Computed values

Crystal	Symmetry	System	Method	Remark	Core-level Mo 3d binding-energy shift (relative to the perfect crystal) [eV]
2H-molybdenum(IV) sulfide	P63/mmc, No. 194	Re_Mo-Se_S pair, 2H polytype, at the measured lattice, charge -1, atom: Mo with 5 S at 2.38 to 2.44 Å and 1 Se at 2.56 Å, 2.6 Å from the defect	PBEsol ΔSCF on r²SCAN geometries	such values missed their lab check, which had only other elements	-0.75